| Formula | Symmetry | System | Theory | Result |
|---|---|---|---|---|
| MnTiO2 | I41/amd, no. 141 | - | r²SCAN+U | formation energy -2.2 eV per atom |
| TaCoAs2 | P63/mmc, no. 194 | (11-23) surface plane, without spin polarization | r²SCAN | surface energy 1.7 J/m² |
| AlTi3N5 | P3m1, no. 156 | - | r²SCAN | volume 11 Å³ per atom |
| NiPtS2 | P41, no. 76 | - | r²SCAN+rVV10 | calculated band gap 0.2 eV |
| Co2Pd3ZnAl3 | I4mm, no. 107 | double counting: fixed, bands: pbesol, kelvin: 600 | PBEsol+DMFT at 600 K with a fixed double counting | magnetic ions' share of the states at the poorer edge of the gap by DMFT, taken as 0 if there is no gap or a wide band sets it 0.00 % |
| CsBi2VO6 | P21/m | - | r²SCAN+rVV10 | magnetic moment 0.0 μB per atom |
| GeNbO4 | I41md | (112) surface | r²SCAN | surface energy 0.6 J/m² |
| AgGaSnO2 | P1, no. 1 | - | r²SCAN+rVV10 | density 7.61 g/cm³; energy above competing phases 100 meV/atom; cohesive energy 4.34 eV/atom; states at Fermi level 0.10 per eV per atom |
| V4O5 | I4/m, no. 87 | element: Li | the filling of voids (a learned potential's choice of filling) | Li atoms taken up per formula unit 1 |
| PtRh2Se5 | C2/m | - | r²SCAN+rVV10 | magnetic moment 0.0 μB per atom |
| KCrSe2 | Fd-3m, no. 227 | - | r²SCAN+rVV10 | volume 23 Å³ per atom |
| Hf2Co3IrIn2 | Pn-3m, no. 224 | double counting: fixed, bands: r2scan, kelvin: 600 | r²SCAN+DMFT at 600 K with a fixed double counting, paramagnetic | paramagnet's gap by DMFT 0.0 eV; paramagnet's largest lasting local moment along one axis by DMFT 0.56 μB; largest instantaneous local moment along one axis by DMFT 1.46 μB |